{"formula": "SmNbB4(221) surface", "sg": "No. 65", "xc": "r²SCAN", "vacuum work function [eV]": 3.73}
{"formula": "CaCu4P2", "sg": "P21/c", "case": "(100) surface", "xc": "r²SCAN", "vacuum work function [eV]": 3.81}
{"formula": "La3TeS2", "sg": "P-3m1", "case": "(10-12) surface", "xc": "r2SCAN+rVV10", "vacuum work function [eV]": 2.44}
{"formula": "Cs8NaAu6(0001) surface", "sg": "No. 148", "xc": "PBEsol", "vacuum work function [eV]": 1.58}
{"formula": "RuCu2Ga7(103) surface", "sg": "No. 128", "xc": "r²SCAN", "vacuum work function [eV]": 4.35}
{"formula": "Nb4Ru", "sg": "C2/m", "case": "(001) surface", "xc": "r²SCAN", "vacuum work function [eV]": 3.63}
{"formula": "TbPd2Cu3(21-31) surface", "sg": "No. 191", "xc": "r²SCAN", "vacuum work function [eV]": 4.09}
{"formula": "Sc3Si5(10-10) surface", "sg": "No. 189", "xc": "r²SCAN", "vacuum work function [eV]": 4.38}